{"compound": "orthorhombic BaO₂ (barium peroxide)", "space_group": "#62", "method": "r2SCAN", "ε_s": 16.1, "measured": "BaO2 (C11, I4/mmm): static permittivity = 10.7 (at 2 MHz)"}
{"compound": "monoclinic Co₃(C₂O₄)(SeO₃)₂", "space_group": "#12", "method": "r2SCAN+U", "F_vib including zero-point energy at 50 K [meV per atom]": 85, "F_vib including zero-point energy at 100 K [meV per atom]": 83, "F_vib including zero-point energy at 200 K [meV per atom]": 74, "F_vib including zero-point energy at 298 K [meV per atom]": 58, "F_vib including zero-point energy at 600 K [meV per atom]": -25, "F_vib including zero-point energy at 1000 K [meV per atom]": -187}
{"compound": "monoclinic RbLaW₂O₈ (rubidium lanthanum tungstate)", "space_group": "#12", "system": "CB electrons", "method": "HSE06 + SOC", "remark": "The electrons are so heavy that they may hop rather than move in bands, which the calculation assumes", "maximum power factor per unit relaxation time (PF/τ) at room temperature [×10¹⁰ W/(m K² s)]": 3.4, "maximum power factor per unit relaxation time (PF/τ) at 600 K [×10¹⁰ W/(m K² s)]": 2.8, "maximum power factor per unit relaxation time (PF/τ) at 900 K [×10¹⁰ W/(m K² s)]": 3.3}
{"compound": "hexagonal InS (indium monosulfide)", "space_group": "#187", "method": "r2SCAN + SOC", "intrinsic electrical conductivity divided by the relaxation time at 900 K [×10¹⁸ per Ω m s]": 0.0022}